Crystal; Case; Theory; Remark; Result
amorphous SiO2 with 4.1 OH per nm², carrying the product of O-H* + Ru(EtCp)(dmpd) → O-Ru(EtCp)* + Hdmpd; reaction Ru(EtCp)* + H2 → RuH* + EtCpH, 1.45 nm² supercell, gas pressure 10 Pa; transition-state theory on optB88-vdW//r2SCAN+rVV10; "not checked against measurements; a structure isn't fully relaxed; one patch of a glass that a learned potential made; the precursor's own reaction is doubtful; the reference surface isn't in its lowest form; the reference surface relaxed to a lower form; the slab has a lower form; with estimated vibrations"; "Arrhenius desorption energy E_des of the gaseous product, T = 250 °C 3.81 eV; log10 k_des (k_des in s⁻¹) for the gaseous product at 250 °C -17.4"
β-Si3N4(0001) surface with OH and NH densities of 6.0 and 6.0 nm⁻², respectively; reaction O-H* + HfCp(OMe)3 → O-Hf(C5H5)(OMe)2* + MeOH (HfCp(OMe)3 = (cyclopentadienyl)trimethoxohafnium), 1.50 nm² supercell, gas pressure 10 Pa; transition-state theory on rev-vdW-DF2//r2SCAN+rVV10; "not checked against measurements; the slab has a lower form"; "Arrhenius desorption energy E_des of the gaseous product, T = 250 °C 0.46 eV; log10 k_des (k_des in s⁻¹) for the gaseous product at 250 °C 13.0"
amorphous MoO3 with 4.1 OH per nm² (a model of molybdenum's native oxide); "reaction [C2H5O]* + Hf(NMe2)4 → NMe2* + [C2H5O]Hf(NMe2)3 (Hf(NMe2)4 = tetrakis(dimethylamido)hafnium) at a full inhibitor layer of ethanol (bound by EtOH + OH* → C2H5O* + H2O; 3.4 per nm²), 1.46 nm² cell, gas at 10 Pa"; transition-state theory on HSE06-D3(BJ)//r2SCAN+rVV10; "not checked against measurements; one patch of a glass that a learned potential made; with estimated vibrations"; "Arrhenius desorption energy E_des of the gaseous product, T = 250 °C 1.38 eV; log10 k_des (k_des in s⁻¹) for the gaseous product at 250 °C 6.2"
a-Ta2O5 with a surface OH coverage of 4.7 per nm²; "reaction O-H* + Ru(EtCp)2 → O-Ru(EtCp)* + EtCpH (Ru(EtCp)2 = bis(ethylcyclopentadienyl)ruthenium) at a full inhibitor layer of bis(dimethylamino)dimethylsilane (bound by SiMe2(NMe2)2 + H* → SiC4H12N* + C2H7N; 3.1 per nm²), less one molecule per cell,, 1.27 nm² supercell, gas pressure 10 Pa"; transition-state theory on rev-vdW-DF2//r2SCAN+rVV10; "not checked against measurements; one patch of a glass that a learned potential made; the slab has a lower form; with estimated vibrations"; "Arrhenius desorption energy E_des of the gaseous product, T = 250 °C 1.14 eV; log10 k_des (k_des in s⁻¹) for the gaseous product at 250 °C 8.7"
amorphous TiO2 with 4.1 OH per nm²; reaction O-H* + Hf(NO3)4 → O-Hf(NO3)3* + HNO3, 1.46 nm² cell, gas at 10 Pa; transition-state theory on optB88-vdW//r2SCAN+rVV10; "not checked against measurements; one patch of a glass that a learned potential made"; "Arrhenius desorption energy E_des of the gaseous product, T = 250 °C 0.77 eV; log10 k_des (k_des in s⁻¹) for the gaseous product at 250 °C 10.7"
Cu2O(100) with 5.6 bridging OH per nm² (a model of copper's native oxide); "reaction C3H9OSi* + H* → C3H10OSi at a full inhibitor layer of (dimethylamino)trimethylsilane (bound by SiMe3(NMe2) + H* → SiC3H9* + C2H7N; 2.8 per nm²), 1.43 nm² cell"; transition-state theory on optB88-vdW//r2SCAN+rVV10; "r2SCAN+rVV10 missed its lab check on layers' densities and losses; with estimated vibrations"; "Arrhenius desorption energy E_des of the gaseous product, T = 250 °C 1.07 eV; log10 k_des (k_des in s⁻¹) for the gaseous product at 250 °C 7.9"
a-HfO2 with a surface OH coverage of 6.7 per nm²; "reaction C4H10O3P* + H* → BuPO3H2 at a full inhibitor layer of butylphosphonic acid (bound by BuPO3H2 + OH* → PC4H10O3* + H2O; 3.3 per nm²), cell footprint 1.19 nm²"; transition-state theory on ωB97M-V//r2SCAN+rVV10; "r2SCAN+rVV10 missed its lab check on layers' densities and losses; one patch of a glass that a learned potential made; other bonds change too; with estimated vibrations"; "Arrhenius desorption energy E_des of the gaseous product, T = 250 °C 3.29 eV; log10 k_des (k_des in s⁻¹) for the gaseous product at 250 °C -10.7"
a-Al2O3 with a surface OH coverage of 7.2 per nm²; "reaction C6H5S* + H* → PhSH at a full inhibitor layer of benzenethiol (bound by PhSH + OH* → C6H5S* + H2O; 2.7 per nm²), cell footprint 1.11 nm²"; transition-state theory on r2SCAN+rVV10; "this method missed its lab check on layers' densities and losses; one patch of a glass that a learned potential made; other bonds change too; the reference surface relaxed to a lower form; the slab has a lower form"; "Arrhenius desorption energy E_des of the gaseous product, T = 250 °C 0.71 eV; log10 of the pre-exponential of the product desorption step in s⁻¹ at 250 °C 17.4; log10 k_des (k_des in s⁻¹) for the gaseous product at 250 °C 10.7"
hydroxylated monoclinic ZrO2(-111), with 4.5 bridging OH per nm²; reaction Ru(PhEt)(Et-chd) → Ru(PhEt)* + Et-chd (Ru(PhEt)(Et-chd) = (1-ethyl-1,4-cyclohexadiene)(ethylbenzene)ruthenium), 1.33 nm² cell, gas at 10 Pa; transition-state theory on ωB97M-V//r2SCAN+rVV10; "not checked against measurements; a structure isn't fully relaxed; with estimated vibrations"; "Arrhenius desorption energy E_des of the gaseous product, T = 250 °C 0.57 eV; log10 k_des (k_des in s⁻¹) for the gaseous product at 250 °C 9.3"
amorphous WO3 with 4.1 OH per nm² (a model of tungsten's native oxide); "reaction Ru(tmm)(CO)3 → Ru(tmm)(CO)2* + CO (Ru(tmm)(CO)3 = tricarbonyl(trimethylenemethane)ruthenium) at a full inhibitor layer of (dimethylamino)trimethylsilane (bound by SiMe3(NMe2) + H* → SiC3H9* + C2H7N; 2.7 per nm²), less one molecule per cell,, 1.46 nm² cell, gas at 10 Pa"; transition-state theory on r2SCAN+rVV10; "not checked against measurements; one patch of a glass that a learned potential made; with estimated vibrations"; "Arrhenius desorption energy E_des of the gaseous product, T = 250 °C 0.23 eV; log10 of the pre-exponential of the product desorption step in s⁻¹ at 250 °C 14.1; log10 k_des (k_des in s⁻¹) for the gaseous product at 250 °C 11.8"